bond scission of adsorbed NH₂ that gives NH* and H* on ruthenium (10-15) by harmonic transition-state theory on RPBE//rev-vdW-DF2 -> log10 of the forward rate constant in s⁻¹ (200 °C) 1.1, log10 of the forward rate constant in s⁻¹ (300 °C) 3.2, log10 of the forward rate constant in s⁻¹ (400 °C) 4.7, log10 of the backward rate constant in s⁻¹ (300 °C, per site at unit coverages) 3.1
surface reaction Mo(N(CH₃)₂)4(ads) → Mo(CH₃NCH₂)(N(CH₃)₂)3(ads) + H(ads) on Mo(110) at a preadsorbed Si coverage of 14.3 nm⁻², periodic surface cell of 1.75 square nanometres by harmonic transition-state theory on rev-vdW-DF2 (remark: this method missed its lab check on clean surfaces' barriers; includes a transfer of charge that depends on the cell, and is probably overstated) -> log10 of the forward rate constant in s⁻¹ (200 °C) 6.6, log10 of the forward rate constant in s⁻¹ (300 °C) 7.6, log10 of the forward rate constant in s⁻¹ (400 °C) 8.3
reaction Mo(N(CH3)2)2* → Mo(CH3NCH2)(N(CH3)2)* + H* on Mo/N-terminated β-Mo2N(001) by harmonic transition-state theory on rev-vdW-DF2 (remark: this method missed its lab check on barriers; the barrier may be too low, as DFT didn't follow the whole path) -> log10 of the forward rate constant in s⁻¹ (200 °C) 8.0, log10 of the forward rate constant in s⁻¹ (300 °C) 8.9, log10 of the forward rate constant in s⁻¹ (400 °C) 9.6, log10 of the backward rate constant in s⁻¹ (300 °C, per site at unit coverages) 4.5
SiClN(CH₃)₂* dissociation to N(CH₃)₂* and SiCl* on the silicon-terminated hexagonal MoSi₂(10-11) surface by harmonic transition-state theory on rev-vdW-DF2 (remark: this method missed its lab check on barriers; the surface itself rearranges) -> log10 of the forward rate constant in s⁻¹ (200 °C) 8.4, log10 of the forward rate constant in s⁻¹ (300 °C) 9.2, log10 of the forward rate constant in s⁻¹ (400 °C) 9.8, log10 of the backward rate constant in s⁻¹ (300 °C, per site at unit coverages) 8.3
the reaction AlCpCl* → AlCl* + (Cp)* on Al/Co-terminated CoAl(110) by harmonic transition-state theory on RPBE//rev-vdW-DF2 -> log10 of the forward rate constant in s⁻¹ (200 °C) 9.7, log10 of the forward rate constant in s⁻¹ (300 °C) 10.4, log10 of the forward rate constant in s⁻¹ (400 °C) 10.8, log10 of the backward rate constant in s⁻¹ (300 °C, per site at unit coverages) 10.5
reaction Al(CH3CH(CH2)CH3)2(EtCp)* → Al(CH3CH(CH2)CH3)2* + (EtCp)* on Al/Ir-terminated IrAl(110) by harmonic transition-state theory on optB88-vdW//rev-vdW-DF2 (remark: the same calculation in rev-vdW-DF2 missed its lab check on barriers; no saddle was found on the path) -> log10 of the forward rate constant in s⁻¹ (200 °C) 10.6, log10 of the forward rate constant in s⁻¹ (300 °C) 11.4, log10 of the forward rate constant in s⁻¹ (400 °C) 11.9, log10 of the backward rate constant in s⁻¹ (300 °C, per site at unit coverages) 6.6, log10 of the reaction probability per collision from the gas (300 °C) 0.0
surface reaction CH₃N(CH₃)CH₂CH_ads → N(CH₃)₂_ads + CH₂CH_ads on CoSi₂(111), Si termination by harmonic transition-state theory on RPBE//rev-vdW-DF2 (remark: no saddle was found on the path) -> log10 of the forward rate constant in s⁻¹ (200 °C) 7.8, log10 of the forward rate constant in s⁻¹ (300 °C) 9.3, log10 of the forward rate constant in s⁻¹ (400 °C) 10.3, log10 of the backward rate constant in s⁻¹ (300 °C, per site at unit coverages) 8.8
the reaction AlHBr* → AlH* + Br* on W(110) by harmonic transition-state theory on rev-vdW-DF2 (remark: this method missed its lab check on barriers) -> log10 of the forward rate constant in s⁻¹ (200 °C) 9.6, log10 of the forward rate constant in s⁻¹ (300 °C) 10.1, log10 of the forward rate constant in s⁻¹ (400 °C) 10.4, log10 of the backward rate constant in s⁻¹ (300 °C, per site at unit coverages) 8.6
the reaction cyclo[CH(O)CH2CH2CHCHCH2CH2CH]* + O* → cyclo[CCH2CH2CHCH(O)CH2CH2CH]* + OH* on Ir(211) by harmonic transition-state theory on RPBE//rev-vdW-DF2 (remark: a lower path, on which other bonds change too, may exist) -> log10 of the forward rate constant in s⁻¹ (200 °C, per site at unit coverages) -2.4, log10 of the forward rate constant in s⁻¹ (300 °C, per site at unit coverages) 0.5, log10 of the forward rate constant in s⁻¹ (400 °C, per site at unit coverages) 2.6, log10 of the backward rate constant in s⁻¹ (300 °C, per site at unit coverages) -2.8
surface reaction N(CH₃)₃_ads → CH₃N(CH₂)CH₃_ads + H_ads on Al₃Sc(111), Al/Sc termination by harmonic transition-state theory on rev-vdW-DF2 (remark: this method missed its lab check on barriers) -> log10 of the forward rate constant in s⁻¹ (200 °C) 1.7, log10 of the forward rate constant in s⁻¹ (300 °C) 3.7, log10 of the forward rate constant in s⁻¹ (400 °C) 5.1, log10 of the backward rate constant in s⁻¹ (300 °C, per site at unit coverages) 2.8, log10 of the reaction probability per collision from the gas (300 °C) -4.5
reaction Rh(cod)(Cp)* → Rh(cyclo[CCHCHCHCH])(cod)* + H* on Rh(111) precovered with 3.8 NH per nm², 1.57 nm² cell, cod: 1,5-cyclooctadiene by harmonic transition-state theory on optB88-vdW//rev-vdW-DF2 (remark: the same calculation in rev-vdW-DF2 missed its lab check on clean surfaces' barriers; may be too fast, as any rise to the separated fragments isn't counted) -> log10 of the forward rate constant in s⁻¹ (200 °C) 11.1, log10 of the forward rate constant in s⁻¹ (300 °C) 11.4, log10 of the forward rate constant in s⁻¹ (400 °C) 11.7
dissociation of adsorbed NHNH into 2 adsorbed NH on the N/Ti-terminated TiN(100) surface by harmonic transition-state theory on optB88-vdW//rev-vdW-DF2 (remark: the same calculation in rev-vdW-DF2 missed its lab check on barriers) -> log10 of the forward rate constant in s⁻¹ (200 °C) -0.6, log10 of the forward rate constant in s⁻¹ (300 °C) 2.0, log10 of the forward rate constant in s⁻¹ (400 °C) 3.8, log10 of the backward rate constant in s⁻¹ (300 °C, per site at unit coverages) -1.3, log10 of the reaction probability per collision from the gas (300 °C) 0.0
the reaction SiH3OC(CH3)(CHC(CH3)(O))* → acac* + SiH3* on Si-terminated IrSi(011) (axes b < a < c), acac: acetylacetonate by harmonic transition-state theory on r²SCAN+rVV10//rev-vdW-DF2 (remark: the same calculation in rev-vdW-DF2 missed its lab check on barriers; a lower, chelated state may have been missed; the path may rise further; it probably has a faster way to split; only an estimate, as no saddle converged; further bonds break past the saddle) -> log10 of the forward rate constant in s⁻¹ (200 °C) 3.6, log10 of the forward rate constant in s⁻¹ (300 °C) 5.3, log10 of the forward rate constant in s⁻¹ (400 °C) 6.6
fragmentation of surface-bound SiH₃N(CH₃)₂ into surface-bound N(CH₃)₂ and SiH₃ on NiSi(111) with Ni/Si termination and a pre-existing Si adlayer of 2.6 atoms nm⁻², periodic surface cell of 1.16 square nanometres by harmonic transition-state theory on RPBE//rev-vdW-DF2 (remark: may be too fast, as any rise to the separated fragments isn't counted; the reactant is unbound in this method, so this means little) -> log10 of the forward rate constant in s⁻¹ (200 °C) 8.6, log10 of the forward rate constant in s⁻¹ (300 °C) 9.2, log10 of the forward rate constant in s⁻¹ (400 °C) 9.7
the reaction AlH2(acac)* → AlH2* + acac* on Al/Ni-terminated NiAl(110), acac: acetylacetonate by harmonic transition-state theory on rev-vdW-DF2 (remark: this method missed its lab check on barriers) -> log10 of the forward rate constant in s⁻¹ (200 °C) -1.7, log10 of the forward rate constant in s⁻¹ (300 °C) 0.8, log10 of the forward rate constant in s⁻¹ (400 °C) 2.6, log10 of the backward rate constant in s⁻¹ (300 °C, per site at unit coverages) 9.3, log10 of the reaction probability per collision from the gas (300 °C) -0.7
the reaction CH2OH* → HCHO* + H* on Cu(111) by harmonic transition-state theory on rev-vdW-DF2 (remark: this method missed its lab check on barriers) -> log10 of the forward rate constant in s⁻¹ (200 °C) 4.9, log10 of the forward rate constant in s⁻¹ (300 °C) 6.4, log10 of the forward rate constant in s⁻¹ (400 °C) 7.4, log10 of the backward rate constant in s⁻¹ (300 °C, per site at unit coverages) 5.4